{"formula": "tetragonal Mn2YbSi2", "sg": "I4/mmm, #139", "case": "neutral manganese vacancy (V_Mn), in the manganese-rich limit", "xc": "r2SCAN meta-GGA", "ΔE_f [eV]": 1.82}
{"formula": "tetragonal Ga3Ca5", "sg": "I4/mcm, #140", "case": "(110) face, terminated by 2 Ca, with Ca2Ga2 beneath and, on the other side, Ga-terminated, with Ca4Ga2 beneath", "xc": "r2SCAN meta-GGA", "surface energy γ̄ (mean of top and bottom surfaces) [J m-2]": 0.80, "mean direction-averaged surface stress (tensile positive) [N/m]": 0.0}
{"formula": "orthorhombic ordered Mg0.25Cd0.75O", "sg": "Pmmm, #47", "case": "oxygen vacancy (V_O), 1e site at (0, 0.5, 0), most favorable growth conditions for the defect", "xc": "r2SCAN with HSE06 band edges", "remark": "further charges may be stable", "defect formation energy at the valence band maximum (q = +2) [eV]": -2.34, "defect formation energy at the valence band maximum (q = +1) [eV]": -1.06, "defect formation energy at the valence band maximum (q = 0) [eV]": 0.22}
{"formula": "triclinic ordered GeSe0.875S0.125", "sg": "P-1, #2", "case": "(001) face, terminated by 4 Ge, with Se3S beneath, from the bulk band edges", "xc": "HSE06 hybrid DFT", "ionization potential [eV]": 4.99}
{"formula": "monoclinic ZnH2Se2O8", "sg": "P2_1/c, #14", "case": "(011) face, terminated by O (out of H2O), with O, Se, 2 H (out of H2O) and 2 O beneath", "xc": "r2SCAN meta-GGA", "occupied surface-state energy referenced to the valence band top [eV]": 0.39, "isotropic part of the surface stress tensor (positive for tension) [N/m]": 0.4}
{"formula": "MgZnO2", "sg": "I-42d", "case": "(102) surface, ending in MgZnO2 over MgZnO2, from the bulk band edges", "xc": "HSE06 hybrid DFT", "conduction band minimum below the vacuum level [eV]": 3.11}
{"formula": "alpha-potassium acid fluoride", "sg": "I4/mcm, #140", "case": "lithium in an interstitial position (Li_i)", "xc": "r2SCAN with HSE06 band edges", "donor level (+/0) above E_v [eV]": 9.18, "donor level (+/0) below E_c [eV]": 0.22}
{"formula": "monoclinic Ca3Si8P14", "sg": "P2_1/c, #14", "case": "substitutional carbon impurity at the phosphorus site (C_P), on the 4e position, fractional coordinates 0.42, 0.68, 0.72", "xc": "r2SCAN with HSE06 band edges", "acceptor level (0/−) above E_v [eV]": 0.04, "acceptor level (0/−) below E_c [eV]": 1.49}
{"formula": "InGaZnO4", "sg": "P2/m", "case": "Mg on Zn's site next to a vacancy of Zn, an ordered alloy", "xc": "HSE06 hybrid DFT", "association energy (E_F = E_v + E_g/2, > 0 is attractive) [eV]": 0.05, "association energy (n-type limit, E_F = E_c, > 0 is attractive) [eV]": 0.05}
{"formula": "pyrochlore-type scandium pyrosilicate", "case": "substitutional fluorine impurity at the oxygen site (F_O), 48f position, fractional coordinates 0.43, 0.12, 0.12, synthesis conditions most favouring the defect", "xc": "r2SCAN with HSE06 band edges", "remark": "further charges may be stable", "defect formation energy E^f for a mid-gap Fermi level [eV]": -0.25}
{"formula": "tetragonal Co4Mn3Si", "sg": "I4/mmm, #139", "case": "(101) face, terminated by half a plane of Co, with Mn, Co, Mn, Co and Mn beneath", "xc": "r2SCAN meta-GGA", "work function φ [eV]": 4.05}
{"formula": "trigonal Sm2O2Se", "sg": "P-3m1, #164", "case": "(01-11) face, O-terminated, with Sm beneath", "xc": "r2SCAN meta-GGA", "O surface-atom displacement along the outward normal, referenced to the slab center [Å]": -0.21}